Simulation summary

Formula & Symmetry & Case & Theory & Remark & Result \\
\hline
monoclinic HfTi$_{5}$C$_{3}$ & No. 12 & neutral missing titanium atom (site 3 of 4), vs. pure elements, 36 atoms/cell & r²SCAN & - & defect formation energy 5.1 eV \\
1T-HfS$_{2}$ & - & manganese atom occupying a hafnium lattice site, 1 in every 9 substituted & optB86b-vdW+U & - & net magnetic moment of the simulation cell (spin only) 2.999 μ_B; largest local spin magnetic moment μ$_{spin}$ 3.567 μ_B \\
Ru3Rh2CoAl6 & Immm & - & HSE03 & - & calculated band gap 0.0 eV \\
trigonal Nb$_{3}$VN$_{4}$(11$\bar{2}$0) surface & No. 156 & 6.2 Å thick film & HSE06 & - & calculated direct gap E$_{g}$,dir 0.575 eV \\
β-SrGeP$_{2}$O$_{8}$ & - & tin atom occupying a phosphorus lattice site, 1 in every 8 substituted & r²SCAN & - & net magnetic moment of the simulation cell (spin only) 1 μ_B; largest local spin magnetic moment μ$_{spin}$ 0.706 μ_B \\
Ca2ScPt4Al3 & P-4m2 & neutral Sc-on-Al antisite (8-fold site), 30-atom cell, from the pure elements & r²SCAN & - & defect formation energy 0.4 eV \\
MnPdO4 & P21/c & neutral O vacancy (next to 2 Mn and 1 Pd), 36-atom cell & BEEF-vdW & - & calculated energy separation between the highest filled and lowest empty states 0.046 eV \\
BeO & P42/mnm & Ge substituting for Be, 1 in 16 & SOGGA11 & - & substitutional energy 7.0 eV \\
tetragonal RaCrS$_{2}$(100) surface & No. 129 & 9.2 Å thick film & HSE06 & - & total magnetic moment per atom 1.0 μB/atom \\
hexagonal TiPd$_{2}$In & No. 194 & - & PBEsol & - & mean atomic volume 17 Å³/atom \\
BaNiGe & - & (001) thin film, thickness ≈ 8 Å, indices referred to the ordered cell & WC & - & D(E) averaged from about 0.2 eV below to about 0.2 eV above E$_{F}$ 0.808 states/eV per atom \\
monoclinic Ta$_{2}$Nb$_{3}$C$_{4}$ & No. 12 & neutral niobium interstitial, vs. pure elements, 27 atoms/cell & r²SCAN & - & defect formation energy 7.2 eV \\
K4Ru2OCl10 & I4/mmm & Te substituting for Cl (1-fold site), 1 in 20 & MACE-MPA-0 (machine-learned potential) & - & substitutional energy 2.2 eV \\
KGaTe2 & I-42d & - & r²SCAN & - & E$_{f}$ -0.8 eV atom⁻¹ \\
monoclinic Au$_{4}$AgSn(010) surface & No. 12 & 13.2 Å thick film & PBEsol & - & work function Φ 4.9 eV \\
monoclinic Y$_{2}$Ru$_{3}$Ge$_{5}$ & No. 15 & tin atom occupying a germanium lattice site (4-fold site), 1 in every 20 substituted & r²SCAN & - & a 13.72 Å; b 9.807 Å; unit cell dimension c 5.831 Å; ⟨d⟩ from the doped site to its 4 NNs 2.676 Å; volumetric strain based on volume per atom 1.248 % \\
cubic ScHfIrCo & No. 216 & - & PBEsol & - & elastic stiffness c12 135.1 GPa; elastic stiffness c44 76.67 GPa; largest local spin magnetic moment μ$_{spin}$ 0.969 μ_B; Hill-averaged Poisson ratio 0.326; longitudinal wave speed c$_{L}$ in a polycrystal 4.623 km s⁻¹; transverse acoustic velocity v$_{T}$ in polycrystalline form 2.349 km s⁻¹ \\
monoclinic Sn$_{3}$GeSi$_{2}$ & No. 8 & neutral tin on the germanium site, cell size N$_{atoms}$ = 36 & r²SCAN & - & average outward breathing displacement of the defect's nearest neighbours 0.137 Å; maximum displacement of a host atom from its unrelaxed position 0.138 Å \\
hexagonal BaPtCu & No. 187 & lanthanum atom occupying a barium lattice site, 1 in every 8 substituted & LDA & - & D(E) averaged from about 0.4 eV below to about 0.4 eV above E$_{F}$ 0.435 states/eV per atom \\
monoclinic Rb$_{2}$Li$_{4}$Ac$_{2}$BiSb$_{3}$ & No. 8 & - & PBEsol & - & longitudinal wave speed c$_{L}$ in a polycrystal 3.042 km s⁻¹; transverse acoustic velocity v$_{T}$ in polycrystalline form 1.881 km s⁻¹; Θ$_{D}$ (elastic) 195.7 K \\
orthorhombic Ru$_{3}$AuAl$_{4}$ & No. 47 & palladium atom occupying a ruthenium lattice site (14-fold site), 1 in every 12 substituted & r2SCAN+rVV10 & - & substitutional energy -0.1 eV \\
hexagonal CaY$_{3}$(0001) surface & No. 194 & 11.4 Å thick film & PBEsol & - & calculated band gap 0.0 eV \\
hexagonal Mg$_{2}$CuAl & No. 194 & - & PBEsol & without LO-TO splitting & highest-frequency Γ mode without LO–TO splitting 317 1/cm \\
cubic AgBC$_{4}$N$_{4}$ & No. 215 & - & PBEsol & - & compression modulus 42 GPa \\